Relaxed structures from a DFT study of O on Sb's site in GaAlSb2 (P-4m2)

They can include metastable forms and reference structures, such as a clean host or a free molecule. Learned potentials proposed many of the starting structures, and made any amorphous part.

A periodic cell (Al24Ga24OSb47, atomic moments summing to 0.5 μB), relaxed in r2SCAN+rVV10:
96
Lattice="8.6766 0 -12.2576 4.3383 13.0149 -6.1288 8.6766 4.3383 12.2576" pbc="T T T"
Al 10.849 10.846 -15.306
Sb 10.864 8.662 -13.775
Sb 10.895 13.033 -13.79
Sb 15.126 13.031 -13.777
Ga 8.688 8.687 -12.27
Ga 8.677 0.128 -12.176
Ga 13.012 8.676 -12.215
Ga 13.006 12.973 -12.2
Sb 8.693 6.531 -10.668
Sb 13.052 6.501 -10.701
Sb 13 10.827 -10.665
Sb 8.692 10.852 -10.737
Sb 17.347 15.176 -10.718
O 8.68 2.253 -9.736
Al 7.038 2.179 -9.193
Al 10.316 2.178 -9.174
Al 6.49 6.498 -9.151
Al 6.513 10.84 -9.194
Al 15.188 10.842 -9.158
Al 10.892 6.489 -9.141
Al 10.823 10.841 -9.14
Sb 6.548 4.316 -7.644
Sb 10.808 4.312 -7.63
Sb 6.516 8.681 -7.632
Sb 10.824 8.665 -7.612
Sb 15.189 8.665 -7.632
Sb 6.497 12.994 -7.632
Sb 10.815 13.018 -7.604
Sb 15.174 13.019 -7.624
Ga 4.37 0.006 -6.153
Ga 4.362 4.322 -6.142
Ga 12.995 4.315 -6.131
Ga 8.67 4.383 -6.07
Ga 4.339 8.69 -6.111
Ga 8.661 8.675 -6.074
Ga 13.011 8.661 -6.11
Ga 8.64 13.041 -6.079
Ga 13 13.019 -6.102
Ga 17.356 13.031 -6.118
Sb 4.353 2.162 -4.604
Sb 8.674 2.171 -4.58
Sb 4.358 6.492 -4.607
Sb 12.988 6.485 -4.597
Sb 13.002 10.835 -4.591
Sb 17.365 10.839 -4.616
Sb 4.332 10.875 -4.604
Sb 8.658 10.852 -4.566
Sb 12.911 15.178 -4.566
Sb 17.337 15.19 -4.584
Sb 8.659 6.522 -4.528
Al 15.18 6.449 -3.089
Al 2.179 6.506 -3.078
Al 15.192 10.85 -3.081
Al 15.136 15.177 -3.068
Al 6.511 2.162 -3.034
Al 10.844 2.176 -3.036
Al 6.481 6.498 -3.001
Al 10.843 6.5 -3.015
Al 6.477 10.843 -3.029
Al 10.838 10.83 -3.032
Sb 15.131 8.641 -1.552
Sb 2.233 4.3 -1.542
Sb 6.489 4.318 -1.468
Sb 10.86 4.334 -1.472
Sb 15.203 4.318 -1.511
Sb 6.5 8.676 -1.479
Sb 10.867 8.666 -1.474
Sb 10.816 13.013 -1.513
Sb 15.18 13.005 -1.522
Ga 17.357 9.005 -0.242
Ga 8.677 4.331 0.035
Ga 13.053 4.362 0.031
Ga 8.682 8.668 0.032
Ga 8.634 13.025 -0.008
Ga 13.003 13.016 -0.004
Ga 4.339 4.292 0.094
Ga 13.024 8.642 0.078
Sb 8.663 10.856 1.531
Sb 13.021 10.856 1.534
Sb 13.026 15.182 1.517
Sb 4.027 2.151 1.623
Sb 8.784 6.501 1.559
Sb 13.332 6.494 1.601
Al 11.034 6.5 3.046
Al 6.329 2.157 3.062
Al 6.575 6.499 3.08
Al 10.843 10.852 3.068
Al 10.858 15.176 3.061
Sb 6.492 4.323 4.607
Sb 10.868 4.337 4.595
Sb 10.873 8.666 4.591
Sb 10.85 13.016 4.615
Ga 8.685 4.33 6.108
Ga 8.698 8.665 6.118
Sb 8.68 6.496 7.64
Al 10.848 6.448 9.176

A periodic cell (Al24Ga24OSb47, charge +1), relaxed in r2SCAN+rVV10 with forces of up to 0.15 eV/Å left:
96
Lattice="8.6766 0 -12.2576 4.3383 13.0149 -6.1288 8.6766 4.3383 12.2576" pbc="T T T"
Sb 10.857 8.665 -13.764
Sb 15.118 13.046 -13.788
Sb 10.9 13.055 -13.789
Ga 13.013 8.68 -12.218
Ga 13.01 12.973 -12.199
Sb 8.702 10.875 -10.75
Sb 13.055 6.507 -10.711
Sb 8.69 6.562 -10.669
Sb 13.004 10.831 -10.667
Sb 17.34 15.188 -10.724
O 8.674 2.236 -9.831
Al 7.043 2.177 -9.217
Al 10.304 2.171 -9.221
Al 6.485 6.489 -9.156
Al 10.897 6.49 -9.153
Al 15.187 10.836 -9.16
Al 15.185 15.183 -9.162
Al 10.83 10.833 -9.149
Sb 6.555 4.304 -7.654
Sb 10.802 4.307 -7.656
Sb 6.571 13.015 -7.661
Sb 6.521 8.676 -7.636
Sb 10.83 8.663 -7.615
Sb 15.185 8.663 -7.633
Sb 10.825 13.018 -7.616
Sb 15.168 13.014 -7.624
Ga 12.989 4.316 -6.147
Ga 8.68 4.385 -6.083
Ga 8.671 8.665 -6.084
Ga 13.014 8.663 -6.109
Ga 13.001 13.018 -6.098
Ga 17.341 13.016 -6.117
Ga 8.69 13.036 -6.042
Sb 4.354 2.175 -4.599
Sb 8.681 2.181 -4.588
Sb 4.358 6.478 -4.607
Sb 12.989 6.487 -4.598
Sb 8.675 10.839 -4.568
Sb 13.003 10.837 -4.588
Sb 17.362 10.838 -4.61
Sb 12.898 15.184 -4.571
Sb 17.312 15.175 -4.577
Sb 8.668 6.523 -4.533
Sb 4.32 10.784 -4.526
Al 15.196 6.488 -3.109
Al 15.189 10.853 -3.08
Al 15.111 15.175 -3.064
Al 6.521 2.166 -3.039
Al 6.491 6.497 -3.015
Al 10.849 6.499 -3.014
Al 6.523 10.846 -3.012
Al 10.847 10.824 -3.026
Al 19.466 15.194 -3.016
Sb 2.229 4.313 -1.531
Sb 6.499 4.324 -1.475
Sb 10.852 4.332 -1.474
Sb 15.114 4.333 -1.537
Sb 6.498 8.672 -1.484
Sb 10.86 8.664 -1.473
Sb 15.122 8.652 -1.539
Sb 10.806 13.014 -1.517
Sb 15.162 13.009 -1.52
Ga 17.35 9.056 -0.246
Ga 8.675 4.337 0.038
Ga 8.678 8.671 0.031
Ga 8.631 13.032 -0.016
Ga 12.985 13.008 -0.01
Ga 17.343 13.045 -0.024
Ga 4.351 4.299 0.079
Ga 13 4.36 0.082
Ga 13.007 8.646 0.08
Sb 8.653 10.867 1.524
Sb 13.013 10.86 1.536
Sb 13.024 15.184 1.508
Sb 4.027 2.167 1.613
Sb 8.779 6.511 1.558
Sb 13.319 6.508 1.612
Al 10.852 15.151 3.037
Al 15.197 15.155 3.037
Al 6.323 2.156 3.061
Al 6.572 6.498 3.076
Al 11.019 6.503 3.052
Al 10.833 10.845 3.059
Sb 6.486 4.323 4.601
Sb 10.859 4.34 4.592
Sb 10.861 8.671 4.592
Sb 10.835 13.012 4.615
Ga 13.009 16.94 5.868
Ga 8.675 4.324 6.095
Ga 13.036 4.369 6.093
Ga 8.69 8.672 6.111
Ga 13.035 8.652 6.097
Ga 13.011 12.978 6.118
Sb 8.677 6.498 7.621
Al 10.83 6.494 9.154
Al 10.851 10.853 9.179

A periodic cell (Al12Ga12OSb23, charge +1), relaxed in r2SCAN+rVV10 with forces of up to 0.39 eV/Å left:
48
Lattice="-4.3383 -8.6766 -6.1288 4.3383 -8.6766 6.1288 -8.6766 4.3383 6.1288" pbc="T T T"
O -4.333 -6.45 -3.784
Al -5.959 -6.477 -3.123
Al -2.694 -6.485 -3.143
Sb -2.208 -13.003 -1.553
Sb -6.435 -8.621 -1.578
Sb -2.223 -8.631 -1.577
Sb -2.207 -4.34 -1.59
Sb -6.452 -4.357 -1.548
Ga -8.641 -8.633 -0.093
Ga -4.332 -8.7 0.022
Ga -8.624 -4.31 -0.003
Ga -4.321 -4.279 0.002
Ga -4.332 -13.025 0.061
Sb 0.043 -10.771 1.538
Sb -8.677 -6.5 1.473
Sb -4.316 -6.488 1.495
Sb -0.008 -6.502 1.507
Sb -4.293 -10.844 1.557
Sb -8.961 -2.177 1.559
Sb -4.423 -2.152 1.558
Sb -0.053 -2.236 1.553
Al -6.516 -10.832 3.02
Al -10.835 -6.467 3.032
Al -6.502 -6.469 3.017
Al -6.68 -2.155 3.021
Al -2.128 -10.84 3.108
Al -2.175 -6.503 3.073
Al -2.239 -2.153 3.097
Sb -6.432 -13.005 4.551
Sb -6.431 -8.668 4.57
Sb -2.154 -8.663 4.633
Sb 2.105 -8.639 4.567
Sb -6.509 -4.314 4.566
Sb -2.131 -4.336 4.608
Sb -6.5 0.015 4.551
Ga -8.671 3.921 5.823
Ga -8.646 -8.303 5.869
Ga -8.697 -4.28 6.048
Ga -8.693 -0.035 6.047
Ga -4.326 -4.328 6.089
Ga -4.315 -8.694 6.183
Ga -0.013 -8.645 6.199
Sb -4.218 -6.48 7.625
Sb -4.307 -2.133 7.569
Sb 0.319 -6.497 7.71
Al -1.986 -6.509 9.129
Al -6.46 -2.137 9.121
Al -6.406 -6.498 9.156

A periodic cell (Al24Ga24OSb47, charge +1), relaxed in r2SCAN+rVV10 with forces of up to 0.24 eV/Å left:
96
Lattice="8.6766 0 -12.2576 4.3383 13.0149 -6.1288 8.6766 4.3383 12.2576" pbc="T T T"
Sb 10.865 8.665 -13.768
Sb 10.908 13.057 -13.792
Sb 15.125 13.051 -13.788
Ga 13.02 8.685 -12.221
Ga 13.016 12.98 -12.201
Sb 13.064 6.515 -10.71
Sb 8.699 6.564 -10.667
Sb 13.016 10.837 -10.67
Sb 8.711 10.88 -10.747
Sb 17.346 15.193 -10.724
O 8.683 2.195 -9.87
Al 7.055 2.172 -9.229
Al 10.315 2.169 -9.232
Al 6.494 6.491 -9.155
Al 10.907 6.499 -9.151
Al 6.528 10.823 -9.218
Al 10.842 10.841 -9.15
Al 15.197 10.843 -9.16
Al 15.192 15.19 -9.16
Sb 6.568 4.301 -7.661
Sb 10.806 4.308 -7.663
Sb 6.574 13.02 -7.661
Sb 6.526 8.678 -7.638
Sb 10.839 8.673 -7.615
Sb 15.194 8.671 -7.63
Sb 10.833 13.024 -7.618
Sb 15.177 13.02 -7.622
Ga 4.372 0.031 -6.164
Ga 4.37 4.31 -6.165
Ga 12.995 4.319 -6.15
Ga 8.688 4.383 -6.085
Ga 8.676 8.671 -6.088
Ga 13.021 8.67 -6.107
Ga 8.696 13.039 -6.05
Ga 13.008 13.023 -6.099
Ga 17.349 13.019 -6.114
Sb 4.364 2.174 -4.599
Sb 8.689 2.184 -4.586
Sb 4.369 6.477 -4.613
Sb 12.993 6.49 -4.601
Sb 8.684 10.845 -4.572
Sb 13.009 10.845 -4.586
Sb 17.371 10.841 -4.608
Sb 12.907 15.187 -4.568
Sb 17.317 15.179 -4.574
Sb 8.675 6.526 -4.54
Sb 4.33 10.789 -4.529
Al 2.186 6.514 -3.083
Al 15.199 6.491 -3.108
Al 15.198 10.86 -3.078
Al 15.118 15.179 -3.057
Al 6.529 2.174 -3.038
Al 6.501 6.502 -3.018
Al 10.854 6.505 -3.018
Al 10.853 10.832 -3.025
Al 6.532 10.853 -3.015
Al 19.476 15.196 -3.018
Sb 2.238 4.313 -1.531
Sb 6.504 4.331 -1.475
Sb 10.856 4.34 -1.474
Sb 15.12 4.336 -1.535
Sb 6.505 8.677 -1.488
Sb 10.868 8.668 -1.474
Sb 15.13 8.656 -1.538
Sb 10.816 13.022 -1.515
Sb 15.173 13.012 -1.515
Ga 17.358 9.053 -0.245
Ga 8.679 4.338 0.039
Ga 8.684 8.673 0.029
Ga 8.638 13.038 -0.017
Ga 12.996 13.012 -0.006
Ga 17.356 13.047 -0.019
Ga 4.358 4.306 0.082
Ga 13.002 4.362 0.082
Ga 13.015 8.651 0.082
Sb 8.662 10.871 1.521
Sb 13.022 10.863 1.539
Sb 13.032 15.189 1.511
Sb 4.041 2.17 1.608
Sb 8.787 6.514 1.557
Sb 13.323 6.511 1.611
Al 10.859 15.155 3.038
Al 6.333 2.163 3.063
Al 6.582 6.507 3.077
Al 11.026 6.507 3.053
Al 10.839 10.851 3.059
Sb 6.498 4.332 4.603
Sb 10.87 4.346 4.596
Sb 10.869 8.675 4.593
Sb 10.841 13.016 4.617
Ga 13.013 16.958 5.876
Ga 8.687 4.33 6.1
Ga 8.7 8.675 6.115
Ga 13.017 12.981 6.118
Sb 8.683 6.503 7.626
Al 10.839 6.495 9.153

A periodic cell (Al12Ga12OSb23, charge +1), relaxed in r2SCAN+rVV10 with forces of up to 0.25 eV/Å left:
48
Lattice="-4.3383 -8.6766 -6.1288 4.3383 -8.6766 6.1288 -8.6766 4.3383 6.1288" pbc="T T T"
Al -2.712 -6.337 -3.279
Al -5.959 -6.294 -3.249
Al -2.133 -10.872 -2.995
Sb -2.295 -8.563 -1.666
Sb -6.381 -8.5 -1.66
Sb -6.473 -4.302 -1.518
Sb -2.24 -4.341 -1.542
Sb -2.11 -13.054 -1.381
Ga -8.612 -8.607 -0.12
Ga -4.349 -13.006 0.046
Ga -4.338 -8.684 0.021
Ga -8.661 -4.334 0.023
Ga -4.364 -4.317 0.073
Ga -0.003 -13.183 0.368
Sb -0.01 -6.563 1.535
Sb -8.691 -6.521 1.514
Sb -8.942 -2.156 1.54
Sb -4.305 -10.828 1.568
Sb 0.006 -10.807 1.561
Sb -4.378 -6.528 1.575
Sb -0.027 -2.318 1.597
Sb -4.432 -2.15 1.576
O 0 -14.683 2.035
Al -6.517 -10.828 3.067
Al -2.142 -10.77 3.142
Al -6.575 -6.584 3.137
Al -2.188 -6.448 3.086
Al -6.687 -2.199 3.052
Al -2.238 -2.097 3.103
Sb -6.438 -13.053 4.542
Sb 2.139 -8.631 4.592
Sb -6.525 -4.366 4.594
Sb -2.167 -4.279 4.626
Sb -6.505 -0.021 4.56
Sb -2.151 -8.597 4.652
Sb -6.588 -8.767 4.754
Ga -8.647 3.834 5.837
Ga -8.754 -4.323 6.011
Ga -4.335 -8.679 6.149
Ga -4.349 -4.326 6.136
Ga -8.692 -0.103 6.07
Ga 0.006 -8.65 6.198
Sb -4.296 -2.103 7.58
Sb -4.258 -6.5 7.654
Sb 0.292 -6.477 7.693
Al -2.009 -6.556 9.131
Al -6.45 -6.49 9.198
Al -6.453 -2.099 9.166

A periodic cell (Al24Ga24OSb47, charge -1), relaxed in r2SCAN+rVV10 with forces of up to 0.14 eV/Å left:
96
Lattice="8.6766 0 -12.2576 4.3383 13.0149 -6.1288 8.6766 4.3383 12.2576" pbc="T T T"
Al 10.884 10.871 -15.341
Sb 10.864 8.676 -13.79
Sb 10.883 13.01 -13.762
Sb 15.17 13.021 -13.748
Ga 8.692 12.97 -12.28
Ga 8.694 8.486 -12.246
Ga 13.014 8.672 -12.233
Ga 13.024 12.97 -12.205
Sb 8.713 6.138 -10.866
Sb 8.68 10.762 -10.764
Sb 13.035 6.486 -10.736
Sb 13.008 10.829 -10.669
Sb 17.378 15.2 -10.707
O 8.674 2.226 -9.548
Al 6.612 6.488 -9.235
Al 10.808 6.462 -9.239
Al 6.516 10.836 -9.197
Al 10.81 10.84 -9.169
Al 15.198 10.84 -9.166
Al 7.002 2.187 -9.086
Al 10.346 2.182 -9.096
Sb 10.803 8.646 -7.678
Sb 6.514 8.664 -7.659
Sb 6.494 13.037 -7.689
Sb 10.831 4.347 -7.629
Sb 6.545 4.37 -7.629
Sb 15.193 8.659 -7.648
Sb 10.815 13.025 -7.626
Sb 15.175 13.025 -7.635
Ga 12.984 8.668 -6.167
Ga 13.007 4.323 -6.143
Ga 4.364 4.388 -6.133
Ga 8.687 4.399 -6.077
Ga 8.666 8.69 -6.109
Ga 4.356 8.851 -6.091
Ga 12.996 13.012 -6.111
Ga 17.363 13.027 -6.136
Ga 8.621 13.061 -6.111
Sb 4.391 2.167 -4.659
Sb 12.962 6.506 -4.651
Sb 4.336 11.181 -4.684
Sb 8.696 2.183 -4.593
Sb 4.327 6.583 -4.585
Sb 13.012 10.822 -4.598
Sb 17.37 10.839 -4.632
Sb 8.661 10.873 -4.594
Sb 12.915 15.179 -4.573
Sb 17.354 15.196 -4.601
Sb 8.659 6.548 -4.537
Al 2.238 2.153 -3.138
Al 6.526 2.17 -3.056
Al 15.121 6.501 -3.137
Al 10.839 10.829 -3.054
Al 15.217 10.797 -3.069
Al 6.458 10.887 -3.08
Al 15.152 15.158 -3.078
Al 10.86 2.186 -3.04
Al 6.479 6.518 -3.015
Al 10.848 6.516 -3.031
Al 19.502 10.828 -3.044
Sb 2.151 4.273 -1.542
Sb 6.492 4.329 -1.484
Sb 10.877 4.353 -1.477
Sb 15.208 4.372 -1.547
Sb 15.23 8.611 -1.534
Sb 6.495 8.714 -1.51
Sb 10.892 8.676 -1.481
Sb 10.83 13.017 -1.528
Sb 15.2 12.979 -1.537
Ga 17.361 4.967 -0.056
Ga 4.293 4.28 0.015
Ga 8.684 4.332 0.02
Ga 13.075 4.382 0.03
Ga 17.373 7.838 -0.044
Ga 13.092 8.636 0.021
Ga 8.693 8.69 -0.001
Ga 8.675 13.028 0.011
Ga 13.024 12.994 -0.019
Sb 8.776 6.52 1.535
Sb 13.064 10.841 1.523
Sb 8.69 10.863 1.542
Sb 13.042 15.183 1.49
Sb 4.011 2.17 1.604
Sb 13.344 6.516 1.608
Al 6.318 2.157 3.038
Al 6.555 6.498 3.044
Al 11.039 6.507 3.028
Al 10.892 10.854 3.061
Al 10.897 15.193 3.061
Sb 6.496 4.326 4.584
Sb 10.866 4.334 4.569
Sb 10.879 8.673 4.589
Sb 10.874 13.035 4.615
Ga 8.685 4.336 6.085
Ga 8.7 8.65 6.111
Sb 8.679 6.492 7.642

A periodic cell (Al12Ga12OSb23, charge -1), relaxed in r2SCAN+rVV10 with forces of up to 0.13 eV/Å left:
48
Lattice="-4.3383 -8.6766 -6.1288 4.3383 -8.6766 6.1288 -8.6766 4.3383 6.1288" pbc="T T T"
Al -2.996 -6.742 -3.771
Al -6.113 -6.21 -3.265
Al -2.177 -10.953 -3.022
Sb -2.294 -8.624 -1.71
Sb -6.395 -8.496 -1.692
Sb -2.266 -4.56 -1.74
Sb -6.458 -4.259 -1.494
Sb -2.126 -13.092 -1.385
Ga -0.098 -8.663 -0.103
Ga -8.614 -8.63 -0.106
Ga -4.372 -12.996 0.039
Ga -4.331 -8.669 -0.018
Ga -8.656 -4.322 -0.03
Ga -4.266 -4.311 -0.004
Ga -0.084 -13.105 0.391
Ga -12.597 -4.172 0.47
Sb -8.689 -6.518 1.507
Sb 0.014 -6.543 1.532
Sb 0.015 -2.313 1.476
Sb -8.941 -2.2 1.547
Sb -4.368 -2.145 1.527
Sb -4.329 -10.806 1.555
Sb 0.046 -10.767 1.626
Sb -4.368 -6.514 1.55
O -0.226 -14.474 1.973
Al -6.634 -2.217 3.002
Al -2.144 -2.105 3.045
Al -6.51 -10.874 3.112
Al -2.155 -10.751 3.127
Al -6.563 -6.597 3.127
Al -2.177 -6.463 3.074
Al 2.255 -10.829 3.211
Sb -6.48 -13.08 4.587
Sb -6.532 -4.367 4.587
Sb -2.189 -4.274 4.609
Sb -6.51 -0.056 4.553
Sb -2.142 -8.595 4.668
Sb -6.613 -8.769 4.768
Sb 2.452 -8.659 4.812
Ga -8.769 -0.115 5.993
Ga 0.124 -8.645 6.117
Ga -4.345 -8.704 6.174
Ga -4.357 -4.331 6.152
Sb -4.308 -2.12 7.621
Sb -4.297 -6.513 7.675
Sb 0.185 -6.481 7.676
Al -2.066 -6.55 9.17
Al -6.456 -2.233 9.254

A periodic cell (Al12Ga12OSb23, atomic moments summing to 0.5 μB), relaxed in r2SCAN+rVV10 with forces of up to 0.26 eV/Å left:
48
Lattice="-4.3383 -8.6766 -6.1288 4.3383 -8.6766 6.1288 -8.6766 4.3383 6.1288" pbc="T T T"
O -4.354 -6.479 -3.616
Al -6.011 -6.467 -3.069
Al -2.691 -6.471 -3.095
Sb -2.203 -8.637 -1.572
Sb -2.199 -4.311 -1.578
Sb -2.098 -13.001 -1.522
Sb -6.468 -8.624 -1.545
Sb -6.483 -4.32 -1.526
Ga -4.269 -13.028 0.003
Ga -4.325 -8.708 0.015
Ga -8.659 -4.285 0.015
Ga -4.33 -4.268 0.004
Sb -4.263 -10.862 1.537
Sb 0.046 -10.883 1.466
Sb -8.685 -6.488 1.483
Sb -4.322 -6.485 1.485
Sb -0.003 -6.503 1.491
Sb -0.031 -2.163 1.553
Sb -8.98 -2.141 1.559
Sb -4.433 -2.145 1.572
Al -6.476 -10.795 3.011
Al -6.506 -6.479 3.019
Al -6.7 -2.147 3.035
Al -2.083 -10.823 3.084
Al -10.824 -6.488 3.064
Al -2.17 -6.49 3.059
Al -2.231 -2.132 3.094
Sb -6.434 -12.992 4.523
Sb 2.121 -8.65 4.542
Sb -6.485 -8.65 4.566
Sb -2.127 -8.651 4.621
Sb -6.517 -4.32 4.568
Sb -2.115 -4.323 4.6
Sb -6.515 0.033 4.552
Ga -4.332 -8.692 6.111
Ga -8.695 -4.335 6.076
Ga -4.318 -4.32 6.078
Ga -8.695 0.006 6.071
Ga -4.332 0.032 6.07
Ga -8.605 -8.852 6.203
Ga 0.021 -8.651 6.187
Sb -4.233 -6.493 7.602
Sb -4.314 -2.145 7.6
Sb 0.317 -6.487 7.698
Al -6.439 -6.497 9.123
Al -1.996 -6.502 9.106
Al -6.486 -2.112 9.147
Ga -4.321 -4.646 11.969

A periodic cell (Al12Ga12OSb23, atomic moments summing to 0.4 μB), relaxed in r2SCAN+rVV10 with forces of up to 0.23 eV/Å left:
48
Lattice="-4.3383 -8.6766 -6.1288 4.3383 -8.6766 6.1288 -8.6766 4.3383 6.1288" pbc="T T T"
Ga -4.339 -8.454 -5.804
O -4.341 -6.957 -4.06
Al -5.966 -6.654 -3.278
Al -2.696 -6.641 -3.316
Sb -6.395 -4.475 -1.664
Sb -2.253 -4.428 -1.687
Sb -6.471 -8.677 -1.57
Sb -2.233 -8.657 -1.576
Sb -2.111 -13 -1.503
Ga -8.616 -4.365 -0.122
Ga -4.286 -13.049 0.023
Ga -4.349 -8.736 0.025
Ga -4.323 -4.327 -0.026
Sb 0.077 -10.756 1.547
Sb -8.695 -6.496 1.469
Sb -4.337 -6.517 1.497
Sb -0.005 -6.474 1.512
Sb -8.915 -2.237 1.49
Sb -4.409 -2.181 1.531
Sb -0.057 -2.169 1.524
Sb -4.298 -10.887 1.562
Al -10.858 -6.51 3.044
Al -6.526 -6.482 3.024
Al -6.663 -2.167 3.01
Al -2.102 -10.873 3.086
Al -6.498 -10.85 3.081
Al -2.184 -6.542 3.07
Al -2.222 -2.218 3.098
Sb -6.518 0.01 4.549
Sb -2.161 -8.705 4.636
Sb -6.492 -8.65 4.583
Sb -2.142 -4.388 4.63
Sb -6.507 -4.32 4.572
Sb -6.587 -12.964 4.699
Sb 2.232 -8.594 4.729
Ga -8.738 -0.002 6.017
Ga -8.699 -4.275 6.054
Ga -4.333 -4.343 6.125
Ga -4.335 0.012 6.076
Ga -4.351 -8.703 6.15
Ga -0.001 -8.651 6.178
Ga -8.612 -8.631 6.18
Sb -4.315 -2.156 7.628
Sb -4.257 -6.507 7.66
Sb 0.244 -6.506 7.727
Al -2.061 -6.447 9.217
Al -6.485 -2.152 9.195
Al -6.407 -6.45 9.258

A periodic cell (Al12Ga12OSb23, charge +1), relaxed in HSE06 with forces of up to 0.16 eV/Å left:
48
Lattice="-4.3383 -8.6766 -6.1288 4.3383 -8.6766 6.1288 -8.6766 4.3383 6.1288" pbc="T T T"
O -4.343 -6.488 -3.661
Al -5.975 -6.496 -3.066
Al -2.699 -6.501 -3.089
Sb -2.224 -13.013 -1.578
Sb -2.227 -8.662 -1.56
Sb -2.219 -4.342 -1.564
Sb -6.46 -8.649 -1.548
Sb -6.472 -4.354 -1.519
Ga -4.341 -8.718 0.032
Ga -8.653 -4.318 0.02
Ga -4.336 -4.288 0.03
Ga -4.332 -13.041 0.064
Sb -8.694 -6.516 1.49
Sb -4.317 -6.505 1.505
Sb -0.01 -6.512 1.513
Sb -4.3 -10.863 1.564
Sb 0.027 -10.782 1.562
Sb -8.973 -2.181 1.572
Sb -4.434 -2.161 1.579
Sb -0.063 -2.236 1.557
Al -6.524 -10.853 3.016
Al -10.852 -6.474 3.032
Al -6.507 -6.487 3.008
Al -6.692 -2.174 3.04
Al -2.147 -10.852 3.125
Al -2.175 -6.516 3.078
Al -2.247 -2.16 3.107
Sb -6.435 -13.028 4.537
Sb -6.432 -8.68 4.546
Sb -2.152 -8.674 4.639
Sb 2.102 -8.669 4.55
Sb -6.523 -4.344 4.569
Sb -2.139 -4.348 4.608
Sb -6.519 -0.002 4.558
Ga -8.662 -8.255 5.824
Ga -8.674 3.893 5.802
Ga -8.705 -4.301 6.062
Ga -4.335 -4.347 6.088
Ga -8.703 -0.039 6.065
Ga -4.331 0.022 6.059
Ga -4.322 -8.708 6.179
Ga -0.001 -8.664 6.202
Sb -4.231 -6.5 7.633
Sb -4.321 -2.159 7.583
Sb 0.318 -6.511 7.714
Al -1.992 -6.537 9.128
Al -6.472 -2.162 9.125
Al -6.415 -6.528 9.16

A periodic cell (Al12Ga12OSb23, net moment 1 μB), relaxed in HSE06 with forces of up to 0.17 eV/Å left:
48
Lattice="-4.3383 -8.6766 -6.1288 4.3383 -8.6766 6.1288 -8.6766 4.3383 6.1288" pbc="T T T"
O -4.348 -6.479 -3.619
Al -5.993 -6.492 -3.061
Al -2.693 -6.498 -3.086
Sb -2.195 -13.026 -1.585
Sb -2.221 -8.671 -1.569
Sb -2.215 -4.333 -1.565
Sb -6.468 -8.655 -1.546
Sb -6.48 -4.346 -1.518
Ga -4.307 -13.05 0.029
Ga -4.336 -8.718 0.024
Ga -8.683 -4.313 -0.012
Ga -4.338 -4.282 0.027
Sb -4.283 -10.872 1.542
Sb 0.039 -10.872 1.517
Sb -8.7 -6.508 1.483
Sb -4.33 -6.505 1.507
Sb -0.021 -6.514 1.482
Sb -0.049 -2.143 1.508
Sb -8.975 -2.179 1.56
Sb -4.422 -2.149 1.573
Al -6.491 -10.862 3.015
Al -10.865 -6.489 3.027
Al -6.525 -6.499 3.016
Al -6.69 -2.17 3.03
Al -2.116 -10.855 3.098
Al -2.175 -6.517 3.066
Al -2.21 -2.159 3.087
Sb -6.478 -13.029 4.539
Sb -6.462 -8.69 4.542
Sb 2.138 -8.673 4.546
Sb -2.143 -8.679 4.624
Sb -6.522 -4.343 4.563
Sb -2.135 -4.347 4.597
Sb -6.524 0.003 4.554
Ga -8.663 -8.618 6.001
Ga -4.334 -8.716 6.139
Ga -8.705 -4.346 6.064
Ga -4.33 -4.344 6.087
Ga -8.706 0.011 6.071
Ga -4.337 0.011 6.069
Ga 0.025 -8.659 6.168
Sb -4.237 -6.513 7.62
Sb -4.325 -2.165 7.601
Sb 0.31 -6.512 7.708
Al -2.004 -6.524 9.127
Al -6.509 -2.173 9.127
Al -6.425 -6.521 9.154
Ga -4.337 -4.378 12.14

A periodic cell (Al12Ga12OSb23, charge -1), relaxed in HSE06 with forces of up to 0.15 eV/Å left:
48
Lattice="-4.3383 -8.6766 -6.1288 4.3383 -8.6766 6.1288 -8.6766 4.3383 6.1288" pbc="T T T"
O -4.351 -6.471 -3.371
Al -2.243 -10.821 -3.123
Al -2.67 -6.488 -2.959
Al -6.028 -6.483 -2.939
Sb -2.136 -13.044 -1.628
Sb -6.494 -8.677 -1.499
Sb -2.189 -8.707 -1.54
Sb -6.518 -4.308 -1.47
Sb -2.202 -4.283 -1.517
Ga -4.248 -13.068 -0.03
Ga -4.322 -8.723 0.025
Ga -8.748 -4.293 -0.009
Ga -0.026 -4.179 -0.014
Ga -4.352 -4.258 0.051
Sb 0.065 -11.18 1.404
Sb -0.035 -6.512 1.411
Sb -0.038 -1.833 1.412
Sb -4.227 -10.898 1.505
Sb -8.728 -6.495 1.488
Sb -4.342 -6.505 1.512
Sb -9.003 -2.158 1.578
Sb -4.42 -2.118 1.597
Al -6.422 -10.865 2.973
Al -2.034 -10.885 3.045
Al -6.546 -6.518 3.019
Al -2.154 -6.519 3.042
Al -6.708 -2.161 3.044
Al -2.151 -2.125 3.047
Sb -6.53 -13.003 4.529
Sb -6.52 -8.718 4.523
Sb 2.172 -8.674 4.52
Sb -2.124 -8.698 4.587
Sb -6.525 -4.355 4.563
Sb -2.106 -4.334 4.561
Sb -6.54 0.024 4.563
Ga -8.693 -12.348 6.022
Ga -8.67 -9.381 6.036
Ga -4.355 -8.735 6.075
Ga 0.051 -8.649 6.137
Ga -8.69 -4.485 6.107
Ga -4.308 -4.339 6.063
Ga -4.365 -0.003 6.104
Sb -4.241 -6.533 7.585
Sb -4.328 -2.185 7.62
Sb 0.317 -6.503 7.713
Al -6.46 -6.534 9.108
Al -2.019 -6.506 9.119
Al -6.573 -2.185 9.097
